First-principles data

formula	space group	case	theory	remark	result
LiIrSe2	R-3m	-	DFT-HSE06	without LO-TO splitting	highest optical phonon frequency at Γ 223 1/cm
As2BeCs2K2	#166	-	LDA+SOC	-	atomic volume 35.5 Å³/atom
AsPtSc	#216	-	DFT-r2SCAN	-	formation energy per atom -1.26 eV/atom
LiRbTe	#187	-	DFT-r2SCAN	doubtful	mh* (harmonic average over directions) 0.837 m0
MgO3V	#63	-3% uniaxial strain along [001], other dimensions held	AM05	-	net spin moment 0.20 μB/atom
sodium tetrahydrogallate	#63	-	GAM	without LO-TO splitting	highest optical phonon frequency at Γ 1778 1/cm
CsZn4BiAs2	P4/mmm	+1% uniaxial strain along [001]	DFT-HSE06	doubtful	calculated band-gap energy 0.20 eV
AlBN2	P-4m2	-3% uniaxial strain along [100]	DFT-r2SCAN	-	atomic volume 7.8 Å³/atom